{"compound": "single Pt atom adsorbed on the Mo(110) surface at a biaxial tensile strain of 3%", "method": "r²SCAN+rVV10", "remark": "this method missed its lab check on metal adatoms", "ΔE_ads from the free atom (negative = exothermic) [eV]": -6.738}